Simulation summary

We ran HSE on tetragonal Zn2GeTe4 (I-42m) and found that its volume is 31.3 Å³/atom.
We ran GGA-PBEsol on hexagonal ZrNbAlC (P-6m2) and found that its density of states within about 0.2 eV of the Fermi level is 0.382 states/eV per atom, its shear modulus (Hill average) is 104.0 GPa, its Young's modulus (Hill average) is 256.4 GPa, its elastic constant C11 is 296.5 GPa, its elastic constant C12 is 93.89 GPa and its elastic constant C13 is 99.05 GPa.
When CsNaHgS2 (I-4m2) is calculated with r²SCAN, the volume is 28.1 Å³/atom.
When tetragonal TaPt2Ag (P4/mmm) is calculated with mBEEF, the density of states within about 0.2 eV of the Fermi level is 0.579 states/eV per atom and the mean Fermi velocity is 4.442 10⁵ m/s.
We ran WC on cubic Cr3Al (Fm-3m) (keeping the Co3Al lattice) (remark: doubtful) and found that its density of states within about 0.2 eV of the Fermi level is 0.696 states/eV per atom, its mean Fermi velocity is 1.952 10⁵ m/s, its spin polarisation near the Fermi level is -23.07 % and its largest spin moment on one atom is 1.780 μB.
When orthorhombic Li4CuNCl2 (Immm) is calculated with GGA-PBEsol, the volume is 15.3 Å³/atom.
When Nb3W3AlSn (R3) is calculated with GGA-PBEsol, the density of states within about 0.2 eV of the Fermi level is 0.539 states/eV per atom, the shear modulus (Hill average) is 102.8 GPa, the Young's modulus (Hill average) is 266.5 GPa, the elastic constant C11 is 349.3 GPa, the elastic constant C12 is 142.4 GPa and the elastic constant C13 is 163.4 GPa.
We ran PET-OMat-S (machine-learned potential) on Ta2VGeSi5 (C2) (remark: without LO-TO splitting) and found that its highest zone-center phonon frequency is 392 cm-1.
When tetragonal ordered GaSb0.2As0.8 (I-4m2) is calculated with GGA-PBEsol, the shear modulus (Hill average) is 39.70 GPa, the Young's modulus (Hill average) is 98.85 GPa, the elastic constant C11 is 125.2 GPa, the elastic constant C12 is 22.85 GPa, the elastic constant C13 is 46.08 GPa and the elastic constant C33 is 101.4 GPa.
When trigonal Y2HfAs3 (P-3m1) (keeping the Y2HfP3 lattice) is calculated with GGA-PBEsol, the resistivity times mean free path, ρλ (along c) is 32.91 10⁻¹⁶ Ω m².
We ran r2SCAN+D3(BJ)-ATM on hexagonal MoRu3 (P6_3/mmc) and found that its calculated band gap is 0.00 eV.
When rhombohedral CdTi2C (R3m) is calculated with GGA-PBEsol (remark: without LO-TO splitting), the highest zone-center phonon frequency is 660 cm-1.
When monoclinic Ni4LiSb (C2/m) is calculated with MACE-MPA-0 (machine-learned potential), the formation energy is -0.14 eV/atom.
We ran r2SCAN+D4 on trigonal In2Ga2STe3 (P3m1) (+1.5% equibiaxial strain in (0001)) and found that its calculated smallest direct gap is 0.467 eV.
When PtCo3 (Pm-3m) is calculated with GGA-PBEsol (remark: without LO-TO splitting), the highest zone-center phonon frequency is 222 cm-1.
We ran r2SCANh on tetragonal Nb2FePtSn2 (I-42d) (biaxially strained by +3% in the (100) plane, cell otherwise fixed) and found that its calculated band gap is 1.14 eV.
When Al4NP2Sb (P-4m2) (+0.8% biaxial strain in the (110) plane) is calculated with r²SCAN (remark: without LO-TO splitting), the highest zone-center phonon frequency is 498 cm-1.
We ran PET-MAD-S 1.6 (machine-learned potential) on cubic ScCu4Cd (F-43m) (-2.4% equibiaxial strain in (110)) (remark: without LO-TO splitting) and found that its highest zone-center phonon frequency is 332 cm-1.
We ran r²SCAN on Mo2GaC MAX phase (P6_3/mmc) (biaxially strained by +2% in the (0001) plane, cell otherwise fixed) and found that its mean distance to the nearest neighbour is 2.296 Å, its shortest distance from Ga to its first shell of neighbours is 2.789 Å and its longest distance from Ga to its first shell of neighbours is 3.116 Å.
When tetragonal BaZrAg (P4/nmm) is calculated with HISS+SOC, the density of states within about 0.2 eV of the Fermi level is 1.105 states/eV per atom.
We ran HSE on triclinic Co3Pt6Ni2Pd (P-1) and found that its density of states within about 0.4 eV of the Fermi level is 0.325 states/eV per atom, its spin polarisation near the Fermi level is -9.43 % and its largest spin moment on one atom is 2.347 μB.
When cubic Co3Si (Pm-3m) is calculated with PBEsol+DMFT, the calculated band gap is 0.00 eV. As measured, Co3Si (phase not stated) has a band gap of 0 eV (metallic, no gap).
When NbRhCu (I4mm) is calculated with GGA-PBEsol (remark: without LO-TO splitting), the highest zone-center phonon frequency is 237 cm-1.
We ran r²SCAN on Cs2Na2SeTe (P4mm) (remark: without LO-TO splitting) and found that its highest zone-center phonon frequency is 180 cm-1.